First-principles data

Formula; Case; Theory; Remark; Result
Zn(C2H5)2 adsorbed on a (111) iridium surface already carrying 3.1 acetylacetonate groups per square nanometer; 1.61 nm² cell, acac: acetylacetonate; r²SCAN+rVV10//rev-vdW-DF2; "the same calculation in rev-vdW-DF2 missed its lab check on clean surfaces; it may split as it lands; the layer has a lower arrangement that the search missed; the search may have missed a lower arrangement of the layer"; ΔE_ads (negative for stable adsorption) -0.54 eV
CO adsorbed on AlN(10-10) with one NH2 on each top Al and one H on each top N; associative (non-dissociative) adsorption at 1.08 nm⁻²; r²SCAN+rVV10; not checked against measurements; binding energy to the surface (negative if bound) -0.17 eV
N2H4 adsorbed on Mo(110) precovered with 5.3 I per nm²; 1.12 nm² cell; rev-vdW-DF2; this method missed its lab check on clean surfaces; "ΔE_ads (negative for stable adsorption) -1.29 eV; change in adsorption energy relative to the clean surface (positive = weaker binding) 0.44 eV"
TaCl5 on fluorinated anatase TiO2(101) (5.2 terminal and 5.2 bridging F per nm²); associative (non-dissociative) adsorption at 0.86 nm⁻²; r²SCAN+rVV10; not checked against measurements; binding energy to the surface (negative if bound) -0.69 eV
Ru(EtCp)2 adsorbed on Ru(10-15) precovered with 5.9 NH per nm²; 1.69 nm² cell; optB88-vdW//rev-vdW-DF2; "the same calculation in rev-vdW-DF2 missed its lab check on clean surfaces; the layer rearranges into a higher form than its reference, and a lower one may exist; an adsorbate's ring lies on the surface, and has nearly left its metal; an adsorbed state may be short-lived; the search may have missed a lower arrangement of the layer"; "ΔE_ads (negative for stable adsorption) -1.22 eV; change in adsorption energy relative to the clean surface (positive = weaker binding) 1.64 eV"
AlH2(CH3O) adsorbed on Al-terminated D023-ZrAl3(110); -; optB88-vdW//rev-vdW-DF2; the same calculation in rev-vdW-DF2 missed its lab check; "ΔE_ads (negative for stable adsorption) -2.48 eV; formation energy relative to Al(s), CH4(g), H2O(g) and H2(g) -1.47 eV"
Zr(NMe2)4 adsorbed on GaN(0001), with OH on three in four of the top Ga atoms and H2O on the rest; associative (non-dissociative) adsorption at 0.95 nm⁻²; r²SCAN+rVV10; "not checked against measurements; the slab has an unscreened polarization field; the surface is metastable, as it has a lower form; at best metastable, as a reacted form is lower in r2SCAN+rVV10"; binding energy to the surface (negative if bound) -1.27 eV
H2O2 on Rh(111) with 9.9 preadsorbed CO per nm²; 1.01 nm² surface supercell; RPBE//rev-vdW-DF2; the same calculation in rev-vdW-DF2 missed its lab check on clean surfaces; ΔE_ads (negative for stable adsorption) 0.35 eV
AsH3 adsorbed on α-cristobalite SiO2(101) with 4.9 F per nm²; coverage 0.61 per nm², intact; rev-vdW-DF2//r²SCAN+rVV10; not checked against measurements; binding energy to the surface (negative if bound) -0.19 eV
BF3 on Cl-terminated Si(111), all top-layer Si dangling bonds capped by Cl; associative (non-dissociative) adsorption at 0.87 nm⁻²; rev-vdW-DF2//r²SCAN+rVV10; not checked against measurements; binding energy to the surface (negative if bound) -0.14 eV
SiMe3(NMe2) adsorbed on Ge(111), with one Cl on each top Ge atom; coverage 0.80 per nm², intact; HSE06-D3//r²SCAN+rVV10; not checked against measurements; binding energy to the surface (negative if bound) -0.50 eV
SiClI3 adsorbed on Co/Si-terminated CoSi2(110); -; optB88-vdW//rev-vdW-DF2; the same calculation in rev-vdW-DF2 missed its lab check; "ΔE_ads (negative for stable adsorption) -1.20 eV; formation energy with HCl(g), SiH4(g), HI(g) and H2(g) as reference species -4.03 eV"
WCl5 adsorbed on Si-terminated tetragonal WSi2(112) precovered with 7.2 H per nm²; 1.24 nm² cell; r²SCAN+rVV10//rev-vdW-DF2; "the same calculation in rev-vdW-DF2 missed its lab check on clean surfaces; the layer rearranges into a higher form than its reference, and a lower one may exist"; "ΔE_ads (negative for stable adsorption) -1.99 eV; change in adsorption energy relative to the clean surface (positive = weaker binding) 1.20 eV"
SiH4 adsorbed on Si-terminated PtSi(011) (axes b < a < c) precovered with 5.7 F per nm²; 1.58 nm² surface supercell; r²SCAN+rVV10//rev-vdW-DF2; "the same calculation in rev-vdW-DF2 missed its lab check on clean surfaces; the surface itself rearranges; the layer rearranges into a lower form than its reference; it may split as it lands"; "ΔE_ads (negative for stable adsorption) -0.29 eV; change in adsorption energy relative to the clean surface (positive = weaker binding) -0.05 eV"
cyclo[CH2CH2CH2CH2CHCH] adsorbed on Si/Ti-terminated Ti5Si3(0001); -; rev-vdW-DF2; "this method missed its lab check; the program warned about an electronic state"; "ΔE_ads (negative for stable adsorption) -1.89 eV; formation energy relative to CH4(g) and H2(g) 3.34 eV"
GaMe3 adsorbed on bare tetragonal SrTiO3(001), TiO2-ended; associative (non-dissociative) adsorption at 0.83 nm⁻²; r²SCAN+rVV10; "not checked against measurements; the real surface's reconstruction is left out"; binding energy to the surface (negative if bound) -1.56 eV
RuCp2 adsorbed on bare C54-TiSi2(001); coverage 0.64 per nm², intact; r²SCAN+rVV10; "not checked against measurements; partly dissociated, with a bond stretched by over 18%; the thin slab distorts; the surface is metastable, as it has a lower form; a bond of the surface opens"; binding energy to the surface (negative if bound) -2.59 eV
HfCp(NMe2)3 adsorbed on hydroxylated monoclinic HfO2(001), with 7.6 bridging OH per nm²; associative (non-dissociative) adsorption at 0.95 nm⁻²; ωB97M-V//r²SCAN+rVV10; "not checked against measurements; partly dissociated, with a bond stretched by over 18%; at best metastable, as a reacted form is lower in r2SCAN+rVV10"; binding energy to the surface (negative if bound) -1.56 eV
Al(CH3)2Cl adsorbed on the Cp-precovered, Al/Sc-terminated Al3Sc(111) surface (3.0 Cp/nm²); 2.03 nm² surface supercell; rev-vdW-DF2; "this method missed its lab check on clean surfaces; the surface itself rearranges; may include a further rebuilding of the surface"; ΔE_ads (negative for stable adsorption) -0.89 eV
CO adsorbed on a β-Si3N4(10-10) surface terminated with 4.5 NH2 nm⁻² and 4.5 NH nm⁻²; associative (non-dissociative) adsorption at 0.76 nm⁻²; ωB97M-V//r²SCAN+rVV10; not checked against measurements; binding energy to the surface (negative if bound) -0.21 eV
O2 adsorbate on fluorinated hexagonal La2O3(0001), σ(F) = 15.0 nm⁻²; associative (non-dissociative) adsorption at 0.83 nm⁻²; RPBE-D3//r²SCAN+rVV10; "not checked against measurements; one of several forms of this termination; the surface is metastable, as it has a lower form"; binding energy to the surface (negative if bound) -0.05 eV
Ru(EtCp)2 adsorbed on Al-terminated RuAl(100) precovered with 22.3 Ru per nm²; 1.61 nm² surface supercell; optB88-vdW//rev-vdW-DF2; "the same calculation in rev-vdW-DF2 missed its lab check on clean surfaces; an adsorbate's ring lies on the surface, and has nearly left its metal; it may split as it lands; the search may have missed a lower arrangement of the layer"; ΔE_ads (negative for stable adsorption) -5.12 eV
HNMe2 adsorbed on hydroxylated monoclinic ZrO2(-111), with 2.3 terminal OH, 2.3 bridging OH and 2.3 H2O per nm²; associative (non-dissociative) adsorption at 0.75 nm⁻²; HSE06-D3//r²SCAN+rVV10; not checked against measurements; binding energy to the surface (negative if bound) -1.26 eV
HBr adsorbed on the Si-terminated NbSi2(10-12) surface pre-covered by 6.5 Br nm⁻²; 1.53 nm² surface supercell; r²SCAN+rVV10//rev-vdW-DF2; "the same calculation in rev-vdW-DF2 missed its lab check on clean surfaces; the surface itself rearranges"; "ΔE_ads (negative for stable adsorption) -0.28 eV; change in adsorption energy relative to the clean surface (positive = weaker binding) 0.00 eV"
Al(CH3)2Cl adsorbed on the mixed aluminum/cobalt-terminated (110) face of CoAl already covered with 6.6 chlorine atoms per square nanometer; 0.91 nm² surface supercell; RPBE//rev-vdW-DF2; "the same calculation in rev-vdW-DF2 missed its lab check on clean surfaces; an adsorbed state may be short-lived"; ΔE_ads (negative for stable adsorption) 1.20 eV
atomic I adsorbed on Ni/Si-terminated NiSi(111) precovered with 6.9 Cl per nm²; 1.16 nm² cell; RPBE//rev-vdW-DF2; the same calculation in rev-vdW-DF2 missed its lab check on clean surfaces; "ΔE_ads (negative for stable adsorption) -1.35 eV; change in adsorption energy relative to the clean surface (positive = weaker binding) 0.98 eV"
atomic Cl adsorbed on Si-terminated Mo3Si(110) precovered with 17.7 Mo per nm²; 1.35 nm² cell; RPBE//rev-vdW-DF2; the same calculation in rev-vdW-DF2 missed its lab check on clean surfaces; "ΔE_ads (negative for stable adsorption) -4.74 eV; change in adsorption energy relative to the clean surface (positive = weaker binding) -1.87 eV"
HBr on TiN(111) capped by 1 ML F in the N lattice sites of the next layer; associative (non-dissociative) adsorption at 1.08 nm⁻²; r²SCAN+rVV10; "not checked against measurements; an idealized termination"; binding energy to the surface (negative if bound) -0.16 eV
AlH3(N(CH3)3) adsorbed on Al-terminated Al3Ti(110) precovered with 3.6 CH3CH(CH3)O per nm²; 1.4 nm² cell; r²SCAN+rVV10//rev-vdW-DF2; "the same calculation in rev-vdW-DF2 missed its lab check on clean surfaces; the layer rearranges into a higher form than its reference, and a lower one may exist"; "ΔE_ads (negative for stable adsorption) -1.01 eV; change in adsorption energy relative to the clean surface (positive = weaker binding) 0.66 eV"
AlCl3 adsorbed on Al/Ir-terminated IrAl(110) precovered with 3.9 Al per nm²; 1.02 nm² cell; r²SCAN+rVV10//rev-vdW-DF2; "the same calculation in rev-vdW-DF2 missed its lab check on clean surfaces; it may split as it lands"; "ΔE_ads (negative for stable adsorption) -2.33 eV; change in adsorption energy relative to the clean surface (positive = weaker binding) -0.04 eV"